Calculated properties

- Hg2SnSe4 [I-4, no. 82]: r2SCAN+rVV10 dω/dP of the highest-frequency phonon 4.8 cm-1/GPa, mode gamma of the highest-energy phonon 0.71, lowest Grüneisen parameter among modes from 50 cm-1 upward 0.3, bulk modulus B 35 GPa
- B19 WIr [Pmma]: r²SCAN dω/dP of the highest-frequency phonon 1.5 cm-1/GPa, mode gamma of the highest-energy phonon 2.83, lowest Grüneisen parameter among modes from 50 cm-1 upward 1.2, bulk modulus B 358 GPa